DFT results

formula & space group & system & theory & remark & result \\
\hline
SnZrTe4 & Imma & neutral tin on the tellurium site (next to 1 Sn and 2 Zr), 24-site supercell, all Δμ = 0 relative to the elemental phases & hybrid DFT (HSE06) & doubtful: it includes the strain energy of another functional's geometry & formation energy 0.56 eV \\
V5Se4 & I4/m & zirconium substituting for vanadium (12-fold site), 1 out of 15 & MACE-MPA-0 (machine-learned potential) & - & ΔE_sub 0.27 eV \\
ScLa2 & R32 & - & hybrid DFT (HSE06) & - & DOS within ~0.2 eV of EF 1.207 states/eV per atom \\
Zn2Pd5Si & Pbam & - & PET-OMAD-S (machine-learned potential) & without LO-TO splitting & highest Γ-point phonon frequency 353 cm⁻¹ \\
PtNb2(101) surface & I4/mcm & slab thickness = 12.0 Å & hybrid DFT (HSE06) & - & DOS within ~0.2 eV of EF 0.769 states/eV per atom \\
Al2In4B2Sb7As & Imm2 & - & DFT (r2SCAN) & - & volume 28.5 Å3/atom \\
Ni3Mg2Si & R-3m & neutral silicon on the nickel site, 24-site supercell, all Δμ = 0 relative to the elemental phases & SCAN & doubtful: it includes the strain energy of another functional's geometry & formation energy 0.55 eV \\
WB2 & R-3m & Ti substituting for W, 25% Ti & DFT (LDA) & - & DOS within ~0.4 eV of EF 0.263 states/eV per atom \\
AlGaPt2Sr & I-4m2 & - & r2SCAN+SOC & - & DOS within ~0.2 eV of EF 0.437 states/eV per atom \\
Al2B4N5As & R3 & neutral boron self-interstitial, calculated in a cell of 48 atoms & DFT (LDA) & - & total spin magnetic moment of the cell 1 μB; maximum spin magnetic moment on a single atom 0.140 μB \\
FeSeO4 & Pmn2_1 & - & EV93 & not the ground state & computed electronic band gap 0.70 eV \\
Sc10Sb3Te3 & P-62m & - & r2SCAN+SOC & - & DOS within ~0.4 eV of EF 0.757 states/eV per atom \\
BiInMg14 & P-6m2 & neutral helium in an interstitial position, calculated in a cell of 48 atoms & DFT-PBEsol & - & DOS within ~0.4 eV of EF 0.415 states/eV per atom \\
SnAg2Sb & P2_1/m & neutral tin on the silver site (site 2 of 2), 32-site supercell, all Δμ = 0 relative to the elemental phases & rev-vdW-DF2 & doubtful: it includes the strain energy of another functional's geometry & formation energy 0.13 eV \\
BiTi & P4/nmm & 2D form, 3-layer-thick film & r2SCAN+D3(BJ) & - & DOS within ~0.2 eV of EF 0.692 states/eV per atom \\
HgPb2O2Cl2 & C2/m & 2D form, 1-layer-thick film & DFT (LDA) & - & E_vac − E_CBM 3.33 eV \\